Compound, Symmetry, System, Theory, Remark, Result
cubic V-Pd-Pt compound V6PdPt, Pm-3, -, revTPSS, -, energy of formation -0.3 eV/atom
tetragonal HfTaGe (hafnium tantalum germanide), P4/nmm, pressurized to 5 GPa, DFT-r2SCAN, -, volume 18 Å³/atom
SnNS3, R-3, -1.2% uniaxial strain along [11-20], rev-vdW-DF2, -, volume 20 Å³/atom
trigonal ZrTaSTe3, P3m1, -3% (0001) biaxial strain, HSE06+D3(BJ), -, "density of states within about 0.2 eV of the Fermi level 0.533 states/eV per atom; mean in-plane stress, positive in tension -3.392 GPa"
tetragonal Ta-Cr compound TaCr8, I4/mmm, -, DFT-PBEsol, -, energy of formation 0.0 eV/atom
PtPd2Cu9, P4/mmm, -1% uniaxial strain along [100], EAM (force field), -, volume 12 Å³/atom
MnFeZn4, Immm, -, DFT-PBEsol, -, density of states within about 0.2 eV of the Fermi level 0.556 states/eV per atom; spin polarisation near the Fermi level -43.09 %; shear modulus (Hill average) 67.93 GPa; Young's modulus (Hill average) 172.5 GPa; largest spin moment on one atom 3.180 μB; Poisson's ratio (Hill average) 0.270
cubic Co2InGe (cobalt indium germanide), Fm-3m, -, PET-OMat-S (machine-learned potential), without LO-TO splitting, top optical phonon 203 cm-1
tetragonal Sr2Pd4As3 (strontium palladium arsenide), I-4m2, +1% (001) biaxial strain, DFT-r2SCAN, -, strain normal to the (001) plane -0.883 %
GeCl2Br2, C2/c, at 6 GPa, HSE06+D3, -, lattice constant a 11.02 Å; lattice constant b 4.956 Å; lattice constant c 9.789 Å; density 4.187 g/cm³; mean distance to the nearest neighbour 2.161 Å; shortest distance from Cl to its first shell of neighbours 2.106 Å
rhombohedral In3GaN4 (indium gallium nitride), R-3m, pressurized to 2.5 GPa, DFT-HSE06, -, computed smallest direct gap 1.642 eV
A-type diterbium trioxide, -, +2% (0001) biaxial strain, DFT-PBEsol, -, net moment 2.4 μB/atom